r2SCAN meta-GGA predicts that MgAu2I4 (space group P2/m) has an E_form of -0.5 eV per atom.